Calculated properties

Ba3N2 (space group R-3c); r2SCAN meta-GGA; theoretical density 5.518 g/cm3; mean nearest-neighbour (NN) spacing 2.706 Å; cell parameter a 7.047 Å; c-axis lattice parameter 18.47 Å; Ba-site bond length averaged over the 4 nearest neighbours 2.804 Å; vs expt.: Ba3N2 (phase not stated): density = 4.78 g/cm³ (298 K)
CaZr2TeO8 (space group Cmmm), +1.5% biaxial strain in the (001) plane; DFT (PBEsol); lowest ω_opt(Γ) (< 0 if imaginary) 99.99 cm-1
Li2TlSbO4 (space group I-42m); HSE06 hybrid DFT; theoretical E_gap 2.81 eV
Al4CO4 (space group Cmc21), -1% uniaxial strain along [010]; DFT (PBEsol); theoretical Eg^dir 3.903 eV
GaAl3As2BiSb (space group Cm); HSE06 hybrid DFT; volume per atom 26.5 Å³/atom
Pb2In2O5 (space group P4/mmm), on the lattice of Ba2In2O5; MACE-MPA-0 (machine-learned potential); lowest ω_opt(Γ) (< 0 if imaginary) -171.2 cm-1
ordered Hf0.5Zr1.5Au (space group P4mm); BEEF-vdW; volume per atom 21.3 Å³/atom
Al2CO (space group R-3m), at 3 GPa; B3PW91; theoretical E_gap 2.25 eV
C4O6 (space group P21/c), at 2 GPa; HSE06+D3(BJ); lowest ω_opt(Γ) (< 0 if imaginary) -125.0 cm-1
SrScZn2Ga2 (space group P-3m1); PET-OMat-S (machine-learned potential); volume per atom 21.4 Å³/atom
ordered HgAs1.25P0.75 (space group P1); AM05 (remark: doubtful); mh* (harmonic average over directions) 0.488 m0
Cd4Zn2Se2Te3S (space group P1), +1% biaxial strain in the (100) plane; HSE06 hybrid DFT (remark: without LO-TO splitting); highest phonon wavenumber at q = 0 (without LO–TO splitting) 267 cm-1